cubic lead hafnium oxide / SevenNet-0 (machine-learned potential) / minimum optical phonon frequency ω_min at the Γ point (imaginary modes negative) -117.2 cm⁻¹
VZn2Al in P4/mmm, ε_biax = -2% in the (100) plane / LDA / minimum optical phonon frequency ω_min at the Γ point (imaginary modes negative) 176.7 cm⁻¹
LaAgOSe in I41md / SevenNet-0 (machine-learned potential) / minimum optical phonon frequency ω_min at the Γ point (imaginary modes negative) -71.77 cm⁻¹
CsPbBr2Cl in P4/mmm, +2% biaxial strain in the (110) plane, other dimensions held / LDA / minimum optical phonon frequency ω_min at the Γ point (imaginary modes negative) -38.22 cm⁻¹